HSE06 run on beta-Si3N4 (P63/m), complex of a vacancy on the N sublattice and a vacancy on the Si sublattice, charge 0, spin 1/2, on the N site with 3 Si at a mean 1.73 Å, about Cs symmetry, nucleus: N with 2 Si at 1.62 to 1.63 Å, 3.06 Å from the atom with the most spin, mean of 2 alike finished: isotropic ¹⁴N hyperfine coupling a = 7.63 MHz, axial ¹⁴N hyperfine coupling b (A∥ = a + 2b) = 2.91 MHz, quadrupole coupling eQVzz/h of ¹⁴N = -0.84 MHz, field-gradient asymmetry η = 0.82, net spin on the atom (in its Voronoi cell) = 0.055 electrons, net s spin on the atom (in its PAW sphere) = 0.003 electrons